Calculated properties

DFT-PBEsol predicts that Pb2ZrSnO6 (I4/m, #87) has a formation energy of -2.05 eV/atom.
DFT (LDA) predicts that Ba4HfZr3O12 (Im-3m, #229) has a formation energy of -3.72 eV/atom.
DFT (LDA) gives Cd5S3Te2 (I-4m2, #119) (remark: doubtful: it includes the strain energy of another functional's geometry) a formation energy of -0.48 eV/atom.
DFT-PBEsol predicts that GaAlNAs (Pmm2) has a formation energy of -0.37 eV/atom.
DFT-r2SCAN gives YSc2AlN4 (Cmme, #67) a formation energy of -1.76 eV/atom.
DFT-PBE predicts that a sheet of Mo2SSe3 has a formation energy of -0.74 eV/atom.
PBE+D3(BJ) gives Bi5SbSe6 (P3m1, #156) a formation energy of -0.30 eV/atom.
rev-vdW-DF2 gives BaGeH4 (P4/nmm, #129) a formation energy of -0.15 eV/atom.